Relaxed structures from a DFT study of an α-In2Se3-type monolayer of In2S2Se (S-In-S-In-Se from the bottom)

They can include metastable forms, forms that only their symmetry keeps from distorting, and reference structures, such as a clean host or a free molecule. Many lattices were held, and may come from another functional.

A free-standing sheet (2 In, 2 S and 1 Se atoms), relaxed in r2SCAN+rVV10 with the lattice free:
5
Lattice="3.4031 -1.9648 0 3.4031 1.9648 0 0 0 21" pbc="T T F"
S 0 0 7.27
In 2.269 0 8.38
S 2.269 0 10.769
In 4.537 0 12.376
Se 0 0 13.727

A free-standing sheet (2 In, 2 S and 1 Se atoms), relaxed in r2SCAN+rVV10:
5
Lattice="3.4031 -1.9648 0 3.4031 1.9648 0 0 0 21" pbc="T T F"
S 5.445 0 7.549
In 0.907 0 8.702
S 3.176 0 10.464
In 5.445 0 12.223
Se 0.907 0 13.562

A free-standing sheet (2 In, 2 S and 1 Se atoms), relaxed in r2SCAN+rVV10:
5
Lattice="3.4031 -1.9648 0 3.4031 1.9648 0 0 0 21" pbc="T T F"
S 0.001 0.001 7.278
In 2.269 0.001 8.387
S 2.269 -0.001 10.776
In 4.537 0 12.383
Se 3.402 1.964 13.735

A free-standing sheet (2 In, 2 S and 1 Se atoms), relaxed in r2SCAN+rVV10:
5
Lattice="3.4031 -1.9648 0 3.4031 1.9648 0 0 0 21" pbc="T T F"
S 5.614 0 7.484
In 1.052 0 8.626
S 2.761 0 10.496
In 5.52 0 12.275
Se 0.934 0 13.62

A free-standing sheet (2 In, 2 S and 1 Se atoms), relaxed in r2SCAN+rVV10:
5
Lattice="3.4031 -1.9648 0 3.4031 1.9648 0 0 0 21" pbc="T T F"
S 2.722 0 7.272
In 4.991 0 8.381
S 4.991 0 10.77
In 2.722 0 12.377
Se 0.454 0 13.728

A free-standing sheet (2 In, 2 S and 1 Se atoms), relaxed in r2SCAN+rVV10 with the lattice free:
5
Lattice="3.3327 -1.9241 0 3.3327 1.9241 0 0 0 21" pbc="T T F"
S 5.332 0 7.491
In 0.889 0 8.688
S 3.111 0 10.466
In 5.332 0 12.237
Se 0.889 0 13.618

A free-standing sheet (2 In, 2 S and 1 Se atoms), relaxed in r2SCAN+rVV10 with the lattice free:
5
Lattice="3.4058 -1.9769 0 3.3442 1.8755 0 0 0 21" pbc="T T F"
S 5.45 -0.14 7.461
In 0.941 -0.139 8.644
S 2.806 0.157 10.465
In 5.549 -0.066 12.282
Se 1.005 -0.048 13.648

A free-standing sheet (2 In, 2 S and 1 Se atoms), relaxed in r2SCAN+rVV10 with the lattice free:
5
Lattice="3.3835 -1.9206 0 3.3835 1.9206 0 0 0 21" pbc="T T F"
S 5.511 0 7.462
In 0.969 0 8.641
S 2.774 0 10.47
In 5.553 0 12.279
Se 0.982 0 13.648

A free-standing sheet (2 In, 2 S and 1 Se atoms), relaxed in r2SCAN+rVV10 with the lattice free:
5
Lattice="3.4045 -1.9656 0 3.4045 1.9656 0 0 0 21" pbc="T T F"
S 2.724 0 7.273
In 4.993 0 8.381
S 4.993 0 10.771
In 2.724 0 12.377
Se 0.454 0 13.727

A free-standing sheet (2 In, 2 S and 1 Se atoms), relaxed in r2SCAN+rVV10 with the lattice free:
5
Lattice="3.401 -1.9636 0 3.401 1.9636 0 0 0 21" pbc="T T F"
S 4.988 0.785 7.376
In 3.854 -1.178 8.549
S 2.721 0.785 10.161
In 2.721 0.785 12.545
Se 4.988 0.785 13.841

A free-standing sheet (2 In, 2 S and 1 Se atoms), relaxed in r2SCAN+rVV10 while held at one point of the path of reversal:
5
Lattice="3.4031 -1.9648 0 3.4031 1.9648 0 0 0 21" pbc="T T F"
S 5.445 0 7.549
In 0.907 0 8.701
S 3.176 0 10.466
In 5.445 0 12.222
Se 0.907 0 13.562

A free-standing sheet (2 In, 2 S and 1 Se atoms), relaxed in r2SCAN+rVV10 while held at one point of the path of reversal:
5
Lattice="3.4031 -1.9648 0 3.4031 1.9648 0 0 0 21" pbc="T T F"
S 5.548 0.022 7.444
In 0.993 0.005 8.591
S 2.782 0.074 10.423
In 5.572 -0.04 12.224
Se 0.987 -0.061 13.567

A free-standing sheet (2 In, 2 S and 1 Se atoms), relaxed in r2SCAN with the lattice free:
5
Lattice="3.4205 -1.9748 0 3.4205 1.9748 0 0 0 21" pbc="T T F"
S 0 0 7.344
In 2.28 0 8.443
S 2.28 0 10.835
In 4.561 0 12.445
Se 0 0 13.787

A free-standing sheet (2 In, 2 S and 1 Se atoms), relaxed in r2SCAN:
5
Lattice="3.4205 -1.9748 0 3.4205 1.9748 0 0 0 21" pbc="T T F"
S 5.473 0 7.553
In 0.912 0 8.697
S 3.192 0 10.464
In 5.473 0 12.228
Se 0.912 0 13.558

A free-standing sheet (2 In, 2 S and 1 Se atoms), relaxed in r2SCAN:
5
Lattice="3.4205 -1.9748 0 3.4205 1.9748 0 0 0 21" pbc="T T F"
S 0.002 0.001 7.284
In 2.282 0.001 8.384
S 2.28 -0.001 10.776
In 4.559 -0.001 12.385
Se 6.839 0 13.728

A free-standing sheet (2 In, 2 S and 1 Se atoms), relaxed in r2SCAN:
5
Lattice="3.4205 -1.9748 0 3.4205 1.9748 0 0 0 21" pbc="T T F"
S 5.015 0.788 7.281
In 3.875 -1.188 8.445
S 2.736 0.788 10.059
In 2.738 0.793 12.446
Se 5.018 0.793 13.73

A free-standing sheet (2 In, 2 S and 1 Se atoms), relaxed in r2SCAN:
5
Lattice="3.4205 -1.9748 0 3.4205 1.9748 0 0 0 21" pbc="T T F"
S 5.746 0 7.457
In 1.153 0 8.584
S 2.718 0 10.528
In 5.479 0 12.296
Se 0.866 0 13.634

A free-standing sheet (2 In, 2 S and 1 Se atoms), relaxed in r2SCAN:
5
Lattice="3.4205 -1.9748 0 3.4205 1.9748 0 0 0 21" pbc="T T F"
S 2.736 0 7.278
In 5.017 0 8.377
S 5.017 0 10.77
In 2.736 0 12.38
Se 0.456 0 13.722

A free-standing sheet (2 In, 2 S and 1 Se atoms), relaxed in r2SCAN with the lattice free:
5
Lattice="3.3472 -1.9325 0 3.3472 1.9325 0 0 0 21" pbc="T T F"
S 5.356 0 7.494
In 0.893 0 8.683
S 3.124 0 10.465
In 5.356 0 12.242
Se 0.893 0 13.616

A free-standing sheet (2 In, 2 S and 1 Se atoms), relaxed in r2SCAN with the lattice free:
5
Lattice="3.4283 -1.9908 0 3.3606 1.8789 0 0 0 21" pbc="T T F"
S 5.48 -0.148 7.46
In 0.945 -0.147 8.634
S 2.802 0.171 10.463
In 5.594 -0.078 12.293
Se 1.02 -0.059 13.65

A free-standing sheet (2 In, 2 S and 1 Se atoms), relaxed in r2SCAN with the lattice free:
5
Lattice="3.4032 -1.9315 0 3.4032 1.9315 0 0 0 21" pbc="T T F"
S 5.593 0 7.453
In 1.021 0 8.618
S 2.751 0 10.484
In 5.559 0 12.293
Se 0.958 0 13.652

A free-standing sheet (2 In, 2 S and 1 Se atoms), relaxed in r2SCAN with the lattice free:
5
Lattice="3.422 -1.9757 0 3.422 1.9757 0 0 0 21" pbc="T T F"
S 2.738 0 7.279
In 5.019 0 8.377
S 5.019 0 10.771
In 2.738 0 12.379
Se 0.456 0 13.72

A free-standing sheet (2 In, 2 S and 1 Se atoms), relaxed in r2SCAN with the lattice free:
5
Lattice="3.4186 -1.9737 0 3.4186 1.9737 0 0 0 21" pbc="T T F"
S 5.014 0.789 7.383
In 3.874 -1.184 8.547
S 2.735 0.789 10.161
In 2.735 0.789 12.548
Se 5.014 0.789 13.834

A free-standing sheet (2 In, 2 S and 1 Se atoms), relaxed in r2SCAN while held at one point of the path of reversal:
5
Lattice="3.4205 -1.9748 0 3.4205 1.9748 0 0 0 21" pbc="T T F"
S 5.473 0 7.553
In 0.912 0 8.696
S 3.192 0 10.466
In 5.473 0 12.227
Se 0.912 0 13.558

A free-standing sheet (2 In, 2 S and 1 Se atoms), relaxed in r2SCAN while held at one point of the path of reversal:
5
Lattice="3.4205 -1.9748 0 3.4205 1.9748 0 0 0 21" pbc="T T F"
S 5.601 0.045 7.437
In 1.02 0.024 8.573
S 2.768 0.101 10.427
In 5.591 -0.07 12.241
Se 0.982 -0.099 13.575

A free-standing sheet (2 In, 2 S and 1 Se atoms), relaxed in PBEsol with the lattice free:
5
Lattice="3.3956 -1.9604 0 3.3956 1.9604 0 0 0 21" pbc="T T F"
S 0 0 7.337
In 2.264 0 8.456
S 2.264 0 10.848
In 4.527 0 12.427
Se 0 0 13.786

A free-standing sheet (2 In, 2 S and 1 Se atoms), relaxed in PBEsol:
5
Lattice="3.3956 -1.9604 0 3.3956 1.9604 0 0 0 21" pbc="T T F"
S 5.433 0 7.561
In 0.905 0 8.718
S 3.169 0 10.463
In 5.433 0 12.206
Se 0.905 0 13.552

A free-standing sheet (2 In, 2 S and 1 Se atoms), relaxed in PBEsol:
5
Lattice="3.3956 -1.9604 0 3.3956 1.9604 0 0 0 21" pbc="T T F"
S 0 0 7.282
In 2.264 0 8.4
S 2.264 -0.001 10.793
In 4.527 0 12.372
Se 3.395 -1.96 13.73

A free-standing sheet (2 In, 2 S and 1 Se atoms), relaxed in PBEsol:
5
Lattice="3.3956 -1.9604 0 3.3956 1.9604 0 0 0 21" pbc="T T F"
S 4.978 0.779 7.28
In 3.846 -1.182 8.458
S 2.715 0.781 10.042
In 2.72 0.792 12.429
Se 4.983 0.791 13.732

A free-standing sheet (2 In, 2 S and 1 Se atoms), relaxed in PBEsol:
5
Lattice="3.3956 -1.9604 0 3.3956 1.9604 0 0 0 21" pbc="T T F"
S 5.573 0 7.502
In 1.021 0 8.65
S 2.769 0 10.488
In 5.529 0 12.255
Se 0.953 0 13.606

A free-standing sheet (2 In, 2 S and 1 Se atoms), relaxed in PBEsol:
5
Lattice="3.3956 -1.9604 0 3.3956 1.9604 0 0 0 21" pbc="T T F"
S 2.716 0 7.276
In 4.98 0 8.394
S 4.98 0 10.787
In 2.716 0 12.366
Se 0.453 0 13.724

A free-standing sheet (2 In, 2 S and 1 Se atoms), relaxed in PBEsol with the lattice free:
5
Lattice="3.3221 -1.918 0 3.3221 1.918 0 0 0 21" pbc="T T F"
S 5.315 0 7.499
In 0.886 0 8.702
S 3.101 0 10.465
In 5.315 0 12.221
Se 0.886 0 13.612

A free-standing sheet (2 In, 2 S and 1 Se atoms), relaxed in PBEsol with the lattice free:
5
Lattice="3.3985 -1.9758 0 3.3321 1.8659 0 0 0 21" pbc="T T F"
S 5.435 -0.153 7.469
In 0.938 -0.148 8.658
S 2.801 0.158 10.467
In 5.53 -0.066 12.267
Se 1.001 -0.047 13.64

A free-standing sheet (2 In, 2 S and 1 Se atoms), relaxed in PBEsol with the lattice free:
5
Lattice="3.3754 -1.9131 0 3.3754 1.9131 0 0 0 21" pbc="T T F"
S 5.488 0 7.472
In 0.954 0 8.657
S 2.773 0 10.467
In 5.549 0 12.264
Se 0.989 0 13.641

A free-standing sheet (2 In, 2 S and 1 Se atoms), relaxed in PBEsol with the lattice free:
5
Lattice="3.3976 -1.9616 0 3.3976 1.9616 0 0 0 21" pbc="T T F"
S 2.718 0 7.278
In 4.983 0 8.394
S 4.983 0 10.787
In 2.718 0 12.365
Se 0.453 0 13.722

A free-standing sheet (2 In, 2 S and 1 Se atoms), relaxed in PBEsol with the lattice free:
5
Lattice="3.3944 -1.9598 0 3.3944 1.9598 0 0 0 21" pbc="T T F"
S 4.978 0.784 7.382
In 3.847 -1.176 8.56
S 2.716 0.784 10.145
In 2.716 0.784 12.531
Se 4.978 0.784 13.836

A free-standing sheet (2 In, 2 S and 1 Se atoms), relaxed in PBEsol while held at one point of the path of reversal:
5
Lattice="3.3956 -1.9604 0 3.3956 1.9604 0 0 0 21" pbc="T T F"
S 5.433 0 7.56
In 0.905 0 8.717
S 3.169 0 10.467
In 5.433 0 12.204
Se 0.905 0 13.551

A free-standing sheet (2 In, 2 S and 1 Se atoms), relaxed in PBEsol while held at one point of the path of reversal:
5
Lattice="3.3956 -1.9604 0 3.3956 1.9604 0 0 0 21" pbc="T T F"
S 5.53 0.015 7.457
In 0.982 0.001 8.608
S 2.781 0.062 10.422
In 5.563 -0.031 12.204
Se 0.99 -0.048 13.554

A free-standing sheet (2 In, 2 S and 1 Se atoms), relaxed in LDA with the lattice free:
5
Lattice="3.3631 -1.9417 0 3.3631 1.9417 0 0 0 21" pbc="T T F"
S 0 0 7.355
In 2.242 0 8.47
S 2.242 0 10.847
In 4.484 0 12.413
Se 0 0 13.768

A free-standing sheet (2 In, 2 S and 1 Se atoms), relaxed in LDA:
5
Lattice="3.3631 -1.9417 0 3.3631 1.9417 0 0 0 21" pbc="T T F"
S 5.381 0 7.578
In 0.897 0 8.733
S 3.139 0 10.464
In 5.381 0 12.191
Se 0.897 0 13.533

A free-standing sheet (2 In, 2 S and 1 Se atoms), relaxed in LDA:
5
Lattice="3.3631 -1.9417 0 3.3631 1.9417 0 0 0 21" pbc="T T F"
S 0 0 7.3
In 2.242 0 8.414
S 2.242 0 10.792
In 4.484 0 12.358
Se 3.363 -1.942 13.712

A free-standing sheet (2 In, 2 S and 1 Se atoms), relaxed in LDA:
5
Lattice="3.3631 -1.9417 0 3.3631 1.9417 0 0 0 21" pbc="T T F"
S 4.931 0.774 7.298
In 3.81 -1.169 8.474
S 2.689 0.774 10.045
In 2.693 0.781 12.417
Se 4.934 0.781 13.714

A free-standing sheet (2 In, 2 S and 1 Se atoms), relaxed in LDA:
5
Lattice="3.3631 -1.9417 0 3.3631 1.9417 0 0 0 21" pbc="T T F"
S 5.493 0 7.529
In 0.988 0 8.676
S 2.767 0 10.48
In 5.488 0 12.235
Se 0.959 0 13.58

A free-standing sheet (2 In, 2 S and 1 Se atoms), relaxed in LDA:
5
Lattice="3.3631 -1.9417 0 3.3631 1.9417 0 0 0 21" pbc="T T F"
S 2.691 0 7.294
In 4.933 0 8.407
S 4.933 0 10.786
In 2.691 0 12.352
Se 0.448 0 13.706

A free-standing sheet (2 In, 2 S and 1 Se atoms), relaxed in LDA with the lattice free:
5
Lattice="3.2942 -1.9019 0 3.2942 1.9019 0 0 0 21" pbc="T T F"
S 5.271 0 7.519
In 0.878 0 8.718
S 3.075 0 10.466
In 5.271 0 12.206
Se 0.878 0 13.591

A free-standing sheet (2 In, 2 S and 1 Se atoms), relaxed in LDA with the lattice free:
5
Lattice="3.3637 -1.9557 0 3.3024 1.8539 0 0 0 21" pbc="T T F"
S 5.381 -0.141 7.493
In 0.928 -0.138 8.677
S 2.791 0.152 10.467
In 5.468 -0.064 12.248
Se 0.986 -0.046 13.616

A free-standing sheet (2 In, 2 S and 1 Se atoms), relaxed in LDA with the lattice free:
5
Lattice="3.3443 -1.8962 0 3.3443 1.8962 0 0 0 21" pbc="T T F"
S 5.424 0 7.496
In 0.933 0 8.679
S 2.765 0 10.464
In 5.5 0 12.245
Se 0.985 0 13.616

A free-standing sheet (2 In, 2 S and 1 Se atoms), relaxed in LDA with the lattice free:
5
Lattice="3.3655 -1.9431 0 3.3655 1.9431 0 0 0 21" pbc="T T F"
S 2.692 0 7.296
In 4.936 0 8.408
S 4.936 0 10.787
In 2.692 0 12.351
Se 0.449 0 13.704

A free-standing sheet (2 In, 2 S and 1 Se atoms), relaxed in LDA with the lattice free:
5
Lattice="3.3628 -1.9415 0 3.3628 1.9415 0 0 0 21" pbc="T T F"
S 4.932 0.777 7.399
In 3.811 -1.165 8.575
S 2.69 0.777 10.147
In 2.69 0.777 12.518
Se 4.932 0.777 13.815

A free-standing sheet (2 In, 2 S and 1 Se atoms), relaxed in LDA while held at one point of the path of reversal:
5
Lattice="3.3631 -1.9417 0 3.3631 1.9417 0 0 0 21" pbc="T T F"
S 5.381 0 7.578
In 0.897 0 8.732
S 3.139 0 10.467
In 5.381 0 12.19
Se 0.897 0 13.533

A free-standing sheet (2 In, 2 S and 1 Se atoms), relaxed in LDA while held at one point of the path of reversal:
5
Lattice="3.3631 -1.9417 0 3.3631 1.9417 0 0 0 21" pbc="T T F"
S 5.467 0.008 7.482
In 0.963 -0.002 8.63
S 2.772 0.048 10.42
In 5.51 -0.021 12.185
Se 0.982 -0.033 13.53

A free-standing sheet (2 In, 2 S and 1 Se atoms), loosely relaxed in r2SCAN+rVV10:
5
Lattice="3.4031 -1.9648 0 3.4031 1.9648 0 0 0 21" pbc="T T F"
S 5.058 0.686 7.269
In 3.921 -1.279 8.442
S 2.803 0.687 10.052
In 2.861 0.689 12.435
Se 5.127 0.689 13.73

A free-standing sheet (6 In, 6 S and 3 Se atoms), loosely relaxed in r2SCAN+rVV10:
15
Lattice="10.2092 -5.8943 0 3.4031 1.9648 0 0 0 21" pbc="T T F"
S 12.219 -4.108 7.371
S 8.985 -1.965 7.454
S 5.267 -0.15 7.534
In 7.878 -4.01 8.466
In 4.166 -2.116 8.586
In 0.792 -0.047 8.694
S 9.566 -4.16 10.356
S 2.745 -0.023 10.427
S 6.825 -1.639 10.487
In 12.29 -3.993 12.161
In 8.61 -2.058 12.284
In 5.671 0.119 12.283
Se 7.513 -4.084 13.488
Se 4.499 -1.833 13.622
Se 0.873 0.01 13.573
